1. GaN(10-10), with one NH2 on each top Ga and one H on each top N, reaction N-H* + InMe3 → N-InMe2* + CH4 (first ligand exchange), 0.99 nm² cell: r2SCAN+rVV10 equilibrium length of the product's newly created In-N bond 2.13 Å